DFT results

PBEsol predicts that rutile TiO2 ((111) film at -2% biaxial strain, space group Cm) (remark: not checked against measurements; its symmetry isn't settled) has a total-energy difference (strained minus stress-free cell) of 33.0 meV per formula unit and an avg. in-plane stress (tensile +, compressive −) of -8.9 GPa.